Calculated properties

transition-state theory on ωB97M(2)//PBE0-D3(BJ) run on gas-phase reaction CoBr2 + H2 → CoHBr + HBr (remark: not checked against measurements; the saddle lies below the separated products; oxidative addition wasn't searched) finished: log10 of the rate per molecule in s⁻¹ under 100 Pa of the co-reactant (200 °C) = -10.2, log10 of the rate per molecule in s⁻¹ under 100 Pa of the co-reactant (300 °C) = -7.4, log10 of the rate per molecule in s⁻¹ under 100 Pa of the co-reactant (400 °C) = -5.4
transition-state theory on r2SCAN-D4//PBE0-D3(BJ) run on gas-phase reaction AlH3(NEtMe2) + HF → AlH2F(NEtMe2) + H2 (remark: not checked against measurements; the reactants first form a complex; the barrier from the reactants' complex may be much higher) finished: log10 of the rate per molecule in s⁻¹ under 100 Pa of the co-reactant (200 °C) = 4.1, log10 of the rate per molecule in s⁻¹ under 100 Pa of the co-reactant (300 °C) = 3.7, log10 of the rate per molecule in s⁻¹ under 100 Pa of the co-reactant (400 °C) = 3.5
transition-state theory on CCSD(T)//PBE0-D3(BJ) run on gas-phase reaction Cu(dmap) + H2O → Cu(OH) + Hdmap, dmap: 1-dimethylamino-2-propoxo (remark: not checked against measurements; the saddle lies below the separated products; a large T1 diagnostic; the reactants first form a complex; the barrier from the reactants' complex may be much higher) finished: log10 of the rate per molecule in s⁻¹ under 100 Pa of the co-reactant (200 °C) = -0.1, log10 of the rate per molecule in s⁻¹ under 100 Pa of the co-reactant (300 °C) = 1.3, log10 of the rate per molecule in s⁻¹ under 100 Pa of the co-reactant (400 °C) = 2.2
transition-state theory on ωB97M-V run on gas-phase reaction InI3 + HF → InFI2 + HI (remark: not checked against measurements; the saddle lies below the separated products; the barrier from the reactants' complex may be much higher) finished: log10 of the rate per molecule in s⁻¹ under 100 Pa of the co-reactant (200 °C) = -1.7, log10 of the rate per molecule in s⁻¹ under 100 Pa of the co-reactant (300 °C) = -0.8, log10 of the rate per molecule in s⁻¹ under 100 Pa of the co-reactant (400 °C) = -0.2